[r2SCAN] orthorhombic rhodium silicide [Pnma], substitutional gold on the rhodium site (remark: not checked against measurements): solution energy of Au relative to bulk Au and bulk Rh = 1.78 eV
[PBEsol on r2SCAN geometries] Ni atom dissolved interstitially in amorphous MgSiO3, charge q = +1, E_F − E_VBM = E_g/2, mean of the per-cell minimum-energy sites (remark: not checked against measurements; a learned potential made the glass; the glass settled further in some cells): dissolution energy relative to bulk Ni = 1.73 eV, solution energy with a gas-phase Ni atom as reference = -3.73 eV
[r2SCAN+rVV10 on r2SCAN geometries] Pd_i in a-SiCN:H ([H] = 39 at.%), charge q = +2, E_F − E_VBM = E_g/2, mean of the per-cell minimum-energy sites (remark: not checked against measurements; the glass is a bond-switching model; the glass settled further in some cells): dissolution energy relative to bulk Pd = 4.04 eV, solution energy with a gas-phase Pd atom as reference = -0.40 eV
[r2SCAN] hexagonal vanadium mononitride [P-6m2], substitutional chromium on the vanadium site (remark: not checked against measurements): solution energy of Cr relative to bulk Cr and bulk V = 1.38 eV
[RPBE on r2SCAN geometries] Ta4N5 [I4/m], Fe on N's site, the lowest of the inequivalent sites, rich limits set by the pure elements or spontaneous vacancies, ignoring other compounds (remark: not checked against measurements): solution energy of Fe under Ta-rich conditions, relative to bulk Fe = 1.26 eV, solution energy of Fe under N-rich conditions, relative to bulk Fe = 2.67 eV
[RPBE on r2SCAN geometries] an extra Ag atom in amorphous W64B20N16, relaxed from the largest voids, mean over sites (remark: not checked against measurements; a learned potential made the glass; the glass settled further at some sites): dissolution energy relative to bulk Ag = 1.98 eV
[r2SCAN] cubic scandium trialuminide [Pm-3m], substitutional zirconium on the aluminum site, rich limits from the elemental reference phases or the onset of spontaneous vacancy formation, neglecting secondary compound phases (remark: not checked against measurements): solution energy of Zr under Al-rich conditions, relative to bulk Zr = 1.16 eV, solution energy of Zr under Sc-rich conditions, relative to bulk Zr = 0.51 eV
[r2SCAN] tetragonal iridium dioxide [P42/mnm], carbon trapped by the iridium vacancy, C coordinated by 3 O, vacancy formation energy included, C from CH4 releasing H2, removed Ir referenced to elemental Ir (remark: not checked against measurements): heat of solution without zero-point correction = 3.80 eV, E_sol (with ZPE) = 3.32 eV
[PBE0-D3(BJ) on r2SCAN+rVV10 geometries] amorphous Al3O3N, one N2 molecule, at one cell's lowest site, centred 2.53 Å from the nearest atom of the undisturbed glass, closest contact N to O 2.59 Å (remark: not checked against measurements; a learned potential made the glass; bonds of the glass change; for the intact gas, which may also react with the glass): solution energy (relative to the free gas, negative if bound) = 1.06 eV
[PBEsol on r2SCAN geometries] Rh atom dissolved interstitially in amorphous Zr2Al2O7, charge q = +2, E_F − E_VBM = E_g/2, mean of the per-cell minimum-energy sites (remark: not checked against measurements; a learned potential made the glass): dissolution energy relative to bulk Rh = 2.63 eV, solution energy with a gas-phase Rh atom as reference = -4.04 eV
[r2SCAN+rVV10 on r2SCAN geometries] interstitial Mg atom in hydrogenated amorphous carbon (a-C:H) containing 36 at.% H, q = 0, average of the lowest-energy sites of the cells (remark: not checked against measurements; the glass is a bond-switching model; the glass settled further in some cells): dissolution energy relative to bulk Mg = 0.98 eV, solution energy with a gas-phase Mg atom as reference = -0.84 eV
[RPBE on r2SCAN geometries] hexagonal rhenium [P63/mmc], substitutional beryllium atom (remark: not checked against measurements): dissolution energy of Be, referenced to bulk Be = 0.67 eV
[optB86b-vdW on r2SCAN geometries] RuTi [Pm-3m], Sc on Ti's site, rich limits set by the pure elements or spontaneous vacancies, ignoring other compounds (remark: not checked against measurements): solution energy of Sc under Ru-rich conditions, relative to bulk Sc = -1.34 eV, solution energy of Sc under Ti-rich conditions, relative to bulk Sc = 0.19 eV
[r2SCAN] an extra Sb atom in organosilicate glass (SiCOH) with one methyl group to three Si, charge +2, Fermi level at mid-gap, mean over cells' lowest sites (remark: not checked against measurements; the glass is a bond-switching model): dissolution energy relative to bulk Sb = 5.44 eV, solution energy with a gas-phase Sb atom as reference = 2.90 eV
[r2SCAN] W atom dissolved interstitially in amorphous W2C, geometry-optimized from the largest cavities, site average (remark: not checked against measurements; a learned potential made the glass; the glass settled further at some sites; an estimate, as the glass settled further at some sites): dissolution energy relative to bulk W = 1.24 eV
[r2SCAN] trigonal divanadium nitride [P-31m], substitutional iron on the nitrogen site, lowest of the nonequivalent sites, elemental-reference or zero-vacancy-energy bounds for the rich limits, equilibrium with other compounds disregarded (remark: not checked against measurements): solution energy of Fe under V-rich conditions, relative to bulk Fe = 2.69 eV, solution energy of Fe under N-rich conditions, relative to bulk Fe = 5.98 eV